Compound; Space group; Method; Remark; Mixing energy relative to SrMgAg2In2 and SrMgAg2Al2 in the P-3m1 structure [meV/atom]
Sr2Mg2Ag4Al3In; Cm; AM05; doubtful: it includes the strain energy of another functional's geometry; 2.635